Simulation summary

Calculations on Bi6S2Se2Te5 in C2/m, monoclinic with rVV10 yield a formation energy per atom of -0.3 eV atom⁻¹.

Calculations on BV in I4_1/amd, tetragonal with PET-OMAD-S (machine-learned potential) yield a formation energy per atom of -0.9 eV atom⁻¹. As measured, BV (Cmcm) has a formation enthalpy of -138.49 kJ/mol (298 K).

With MACE-MPA-0 (machine-learned potential), we obtain for HfLa2O6Zn in R-3, rhombohedral a formation energy per atom of -3.2 eV atom⁻¹.

With r²SCAN+SOC, we obtain for HfPbSi2CGe3 in Cm a formation energy per atom of 0.3 eV atom⁻¹.

With r²SCAN+D3(BJ), we obtain for Cd2N2S5Se in P1, triclinic a formation energy per atom of 0.1 eV atom⁻¹.

With DFT-HSE06, we obtain for AsBa3ISe2Sr in Pm, monoclinic a formation energy per atom of -1.9 eV atom⁻¹.

Calculations on CsLiCdTe2 in I-4m2 with WC (remark: doubtful: it includes the strain energy of another functional's geometry) yield a formation energy per atom of -0.9 eV atom⁻¹.

Calculations on Ag3S3SeV in R3m, rhombohedral with vdW-DF3-opt1 yield a formation energy per atom of -0.4 eV atom⁻¹.

With r²SCAN+D3(BJ)-ATM, we obtain for SrCaMgAsP in Cmc21 (remark: doubtful: it includes the strain energy of another functional's geometry) a formation energy per atom of -1.3 eV atom⁻¹.

Calculations on BaCoNPdSr in Imma, orthorhombic with DFT-r2SCAN yield a formation energy per atom of -0.5 eV atom⁻¹.

Calculations on Al5Bi3InP3 in P3m1, trigonal with PET-MAD-S 1.6 (machine-learned potential) yield a formation energy per atom of -0.2 eV atom⁻¹.

Calculations on Sr3HgF8 in Pm-3m with DFT (LDA) yield a formation energy per atom of -3.5 eV atom⁻¹.

Calculations on Ag2InNi3 in R-3m, rhombohedral with DFT-r2SCAN yield a formation energy per atom of 0.1 eV atom⁻¹.

Calculations on ordered Ni4Sn0.5Ge0.5 in C2/m, monoclinic with DFT-HSE06 yield a formation energy per atom of 0.1 eV atom⁻¹.

With DFT-r2SCAN, we obtain for BiNa2SeTe3Y in Pm, monoclinic a formation energy per atom of -1.2 eV atom⁻¹.

With DFT-HSE06, we obtain for Al5Ni in C2/m, monoclinic a formation energy per atom of -0.1 eV atom⁻¹.

With DFT-HSE06, we obtain for Pt2RhSc in P4/mmm, tetragonal a formation energy per atom of -1.1 eV atom⁻¹.

With SevenNet-l3i5 (machine-learned potential), we obtain for Ga2MgO3Se in P1, triclinic a formation energy per atom of -1.7 eV atom⁻¹.

Calculations on BGa3NSb3 in Amm2, orthorhombic with DFT-r2SCAN yield a formation energy per atom of 0.1 eV atom⁻¹.

With DFT-PBEsol, we obtain for ordered Cs2S0.5Te0.5 in R-3m, rhombohedral a formation energy per atom of -1.0 eV atom⁻¹.

Calculations on CTaTi in P2_1/m, monoclinic with DFT-r2SCAN yield a formation energy per atom of -0.7 eV atom⁻¹.

Calculations on NRuZr in P4/nmm, tetragonal with SCAN yield a formation energy per atom of -1.2 eV atom⁻¹.

Calculations on AuZn in I4_1/amd, tetragonal with DFT-PBEsol yield a formation energy per atom of -0.2 eV atom⁻¹. Experimentally, AuZn (Pm-3m) has a formation enthalpy of -46.1 kJ/mol (298 K).

With optB88-vdW, we obtain for As3HfHgLa in P2_1/m, monoclinic a formation energy per atom of -0.8 eV atom⁻¹.

Calculations on Al2Bi3Ga in Pmn2_1, orthorhombic with DFT-PBEsol yield a formation energy per atom of 0.1 eV atom⁻¹.

With DFT-r2SCAN, we obtain for Cl3FRb2V in Immm, orthorhombic (remark: not the ground state) a formation energy per atom of -2.3 eV atom⁻¹.

Calculations on Ba2RhNbO6 in Fm-3m with DFT-PBEsol yield a formation energy per atom of -2.5 eV atom⁻¹.

With MACE-MPA-0 (machine-learned potential), we obtain for B2InSb4Sc in I-42m, tetragonal (remark: doubtful: it relaxed to a cell whose proportions differ from the given one's by over 8%) a formation energy per atom of 0.2 eV atom⁻¹.

With rev-vdW-DF2, we obtain for Al2MgS4 in R-3m, rhombohedral a formation energy per atom of -1.3 eV atom⁻¹.

With PET-OMat-S (machine-learned potential), we obtain for Mg2Pd3Sb in P-3m1, trigonal a formation energy per atom of -0.6 eV atom⁻¹.

Calculations on L12 Rh3V with PET-OMat-S (machine-learned potential) yield a formation energy per atom of -0.4 eV atom⁻¹.

With vdW-DF3-opt2, we obtain for InPdZr in P6_3/mmc, hexagonal a formation energy per atom of -0.6 eV atom⁻¹.